Simulation summary

The reaction Hf(NMe2)4 → HfC8H24N4(H)* (in which the surface's O-H bond parts, with what it took from the surface in brackets; Hf(NMe2)4 = tetrakis(dimethylamido)hafnium) at a full inhibitor layer of imidazole (bound by imidazole + OH* → C3H3N2* + H2O; 3.3 per nm²) on a-HfO2 with an OH site density of 6.7 sites/nm² (supercell area of 1.19 nm²) was studied in rev-vdW-DF2//r²SCAN+rVV10 (remark: not checked against measurements; one patch of a glass that a learned potential made), where its reaction energy to the adsorbed products, relative to the separated reactants equals -1.75 eV.